Calculated properties

formula  theory  remark  εs
non-crystalline Ge₃S₇  r2SCAN  a learned potential made the glass  5.85
amorphous Al80Hf20 oxynitride with 37% N  r2SCAN  a learned potential made the glass  11.7
non-crystalline Zr₁₂.₇Ge₁₁.₇Hf₉O₆₆.₇  r2SCAN  a learned potential made the glass  15.8
amorphous Si80B15Al5 oxide  r2SCAN  a learned potential made the glass  3.77
non-crystalline Zr₂₂.₄Si₇Hf₅.₆O₅₅.₃N₉.₈  r2SCAN  a learned potential made the glass  19.0
amorphous Al84Hf10Ba6 oxide  r2SCAN  a learned potential made the glass  10.6
amorphous Ge8Se71S21  r2SCAN  a learned potential made the glass  6.98
non-crystalline gallium-germanium-arsenic-selenium (14 at.% Ga, 20 at.% Ge, 21 at.% As and 45 at.% Se)  r2SCAN  a learned potential made the glass  14.7
non-crystalline Si₁₈.₉Zr₈.₆Ca₅.₇B₂.₅O₆₄.₃  r2SCAN  a learned potential made the glass  8.40
amorphous Hf79Ti11Al10 oxide  r2SCAN  a learned potential made the glass  18.4
non-crystalline Si₃₂.₇Ba₂.₃Al₁.₉B₁.₉O₃₆N₂₅  r2SCAN  a learned potential made the glass  6.92
non-crystalline Hf₂₈.₇Si₄.₇O₆₆.₇  r2SCAN  a learned potential made the glass  15.9
non-crystalline In₁₄.₅Sn₉.₂Al₈Ga₆.₅O₆₁.₈  r2SCAN  a learned potential made the glass  13.8
non-crystalline Al₂₃Zr₇.₇Pb₅Ta₂.₇O₆₁.₆  r2SCAN  a learned potential made the glass  13.3
non-crystalline Hf₁₃.₉Zr₁₂.₂Al₈.₇O₆₅.₂  r2SCAN  a learned potential made the glass  17.5
non-crystalline Al₂₃.₃Si₁₀.₅Ca₅.₁O₆₁.₁  r2SCAN  a learned potential made the glass  7.75
amorphous La47Sc30Al23 oxide  r2SCAN  a learned potential made the glass  21.1
non-crystalline Hf₂₀.₈La₁₁.₂Al₈O₃₉N₂₁  r2SCAN  a learned potential made the glass  21.6
non-crystalline Al₂₉Y₅.₉Ti₄.₃O₆₀.₉  r2SCAN  a learned potential made the glass  12.0
non-crystalline Hf₁₄.₈Al₉.₆Y₈.₁Sc₄.₄O₆₃  r2SCAN  a learned potential made the glass  18.1
amorphous Ge18Si12Te70  r2SCAN  a learned potential made the glass  21.9
non-crystalline Ta₁₃.₁Al₁₀.₂Hf₉.₅O₆₇.₂  r2SCAN  a learned potential made the glass  15.2
amorphous Zn75Hf25 oxide  r2SCAN  a learned potential made the glass  15.3
non-crystalline Sn₂₂.₈Ga₆.₆Mg₂.₈W₂.₄O₆₅.₅  r2SCAN  a learned potential made the glass  14.8
non-crystalline B₁₈.₈K₁₃.₁Si₇.₉Al₃.₉O₅₆.₃  r2SCAN  a learned potential made the glass  5.64